Computed values

Within r2SCAN+rVV10, Bi₄Zn₃NiSc in #6 is found to have a volume of 22.8 Å³ per atom. Within r2SCAN, FeTaO4 in Pca21 is found to have a volume of 11.0 Å³ per atom.